DFT results

crystal  system  theory  remark  peak total electron-impact ionization cross section [Å²]  electron energy at the peak of the ionization cross section [eV]
gaseous Bi(SH)  name: (sulfanyl)bismuth  binary-encounter-Bethe (BEB) theory on Hartree-Fock orbitals with an ωB97M-V threshold  not checked against measurements  9.47  52
gaseous B(OMe)3  name: trimethoxyborane  binary-encounter-Bethe (BEB) theory on Hartree-Fock orbitals with an ωB97M-V threshold  not checked against measurements  14.2  86
gaseous Se(vinyl)Cl  name: chloro(vinyl)selenium  binary-encounter-Bethe (BEB) theory on Hartree-Fock orbitals with an ωB97M-V threshold  not checked against measurements  11.8  68
gaseous Ti(SMe)4  name: tetrakis(methanethiolato)titanium  binary-encounter-Bethe (BEB) theory on Hartree-Fock orbitals with an ωB97M-V threshold  not checked against measurements; Hartree-Fock's electronic state may differ from DFT's  29.2  68